DFT results

* rhombohedral Te4O9 in No. 148, Ir substitutional on Te (Ir_Te) (6-fold site), 1 in every 16 substituted: HSE calculated gap between filled and empty levels 2.007 eV, net spin moment of the cell 3 μB, largest spin moment on one atom 1.308 μB
* Ag2TcBr6, Mg substituting for Ag in a sheet, 1 in 8: r²SCAN work function 5.94 eV
* hexagonal Y2TeSe in No. 194, neutral native Y interstitial (Y_i), relative to the pure elements, supercell of 32 atoms: GGA-PBEsol formation energy 4.05 eV
* Sr3CaO4 in Pm-3m: SevenNet-0 (machine-learned potential) volume 16.8 Å³/atom
* La5Ag4 in C2/m, (010) surface, 4.0 Å film: HSE work function 2.65 eV
* trigonal NbWS3Se in No. 156, neutral missing S atom (V_S) (site 1 of 6), relative to the pure elements, supercell of 48 atoms: PET-OMat-S (machine-learned potential) (remark: doubtful: it includes the strain energy of another functional's geometry) formation energy 3.43 eV
* tetragonal Ir-In-Al compound Ir6InAl in No. 123, Au substitutional on Ir (Au_Ir) (next to 4 In and 8 Ir), 1 in every 24 substituted: r²SCAN lattice constant a 3.916 Å, lattice constant c 7.745 Å, mean distance from the doped site to its 12 nearest neighbours 2.829 Å, change in volume per atom 0.646 %
* NiAs-type niobium monosulfide(10-10) surface, 8.5 Å thin film: r²SCAN+D3(BJ)-ATM surface energy 1.24 J/m2